Calculated properties

ordered Hf0.75Ti0.25S2 (R-3m), two-dimensional (2D) nanosheet, number of layers: 1 by PET-OMat-S+D3(BJ) (machine-learned potential) => formation energy -1.52 eV atom⁻¹